Computed values

* a 4-atom Sb cluster on α-cristobalite SiO2(101) with 2.4 OSiMe3 and 2.4 OH per nm², lowest form found, unreacted with the surface: HSE06+D3(BJ)//r2SCAN+rVV10 (remark: the same calculation in r2SCAN+rVV10 missed its lab check; may include a change of the surface itself) binding energy per atom against free atoms (positive if bound) 2.46 eV